DFT results

- Si2H6 adsorbed on Ru/Si-terminated CsCl-type RuSi(110) precovered with 7.2 Cl per nm², 0.97 nm² cell: optB88-vdW//rev-vdW-DF2 (remark: the same calculation in rev-vdW-DF2 missed its lab check on clean surfaces; the surface itself rearranges; the layer rearranges into a higher form than its reference, and a lower one may exist; an adsorbate has partly split; it may split as it lands) adsorption energy difference from the bare surface (positive if weaker) 0.85 eV
- SiH3SiHSiH3 on TaSi2(10-12) with Si termination and an F precoverage of 15.7 per nm², surface cell area 1.53 nm²: r2SCAN+rVV10//rev-vdW-DF2 (remark: the same calculation in rev-vdW-DF2 missed its lab check on clean surfaces; the surface itself rearranges; the layer rearranges into a lower form than its reference; an adsorbate has partly split; an adsorbed state may be short-lived; the search may have missed a lower arrangement of the layer; may include a further rebuilding of the surface) adsorption energy difference from the bare surface (positive if weaker) 1.65 eV
- atomic hydrogen on Ir(211) at a preadsorbed hfac coverage of 2.2 nm⁻², 1.82 nm² cell, hfac: hexafluoroacetylacetonate: optB88-vdW//rev-vdW-DF2 (remark: the same calculation in rev-vdW-DF2 missed its lab check on clean surfaces; the clean surface's cell may differ in width) adsorption energy difference from the bare surface (positive if weaker) 0.19 eV
- SiH3Cl on NbSi2(10-12) with Si termination and an I precoverage of 5.2 per nm², surface cell area 1.53 nm²: rev-vdW-DF2 (remark: this method missed its lab check on clean surfaces; an adsorbed state may be short-lived; it binds differently on the clean surface) adsorption energy difference from the bare surface (positive if weaker) 0.53 eV
- AlH(CH3)2 adsorbed on the mixed aluminum/scandium-terminated (111) face of Al3Sc already covered with 5.2 iodine atoms per square nanometer, surface cell area 1.16 nm²: rev-vdW-DF2 (remark: this method missed its lab check on clean surfaces; an adsorbed state may be short-lived; it binds differently on the clean surface) adsorption energy difference from the bare surface (positive if weaker) 0.45 eV
- Ni(CH2CHCH2)2 adsorbed on Si-terminated NiSi2(111) precovered with 7.8 Cl per nm², 1.15 nm² cell: optB88-vdW//rev-vdW-DF2 (remark: the same calculation in rev-vdW-DF2 missed its lab check on clean surfaces; it may split as it lands; it binds differently on the clean surface) adsorption energy difference from the bare surface (positive if weaker) 2.23 eV
- OH adsorbed on Rh(111) precovered with 2.5 Me-amd per nm², 1.57 nm² cell, Me-amd: N,N'-dimethylacetamidinate: rev-vdW-DF2 (remark: this method missed its lab check on clean surfaces; the clean surface's cell may differ in width) adsorption energy difference from the bare surface (positive if weaker) -0.04 eV
- CH2CH2OH adsorbed on Mo(110) precovered with 2.3 (EtCp) per nm², 1.75 nm² cell: RPBE//rev-vdW-DF2 (remark: the same calculation in rev-vdW-DF2 missed its lab check on clean surfaces; the clean surface was searched harder than the layer; the clean surface's cell may differ in width) adsorption energy difference from the bare surface (positive if weaker) 1.44 eV